First-principles data

hexafluoroacetylacetone (enol) adsorbed on a free monolayer of MoS2, with one top S in 16 missing, coverage 0.72 per nm², intact by r2SCAN+rVV10 → total Bader charge summed over the adsorbate atoms, net of nuclear charge -0.05 e, ΔE_vac on adsorption 0.00 eV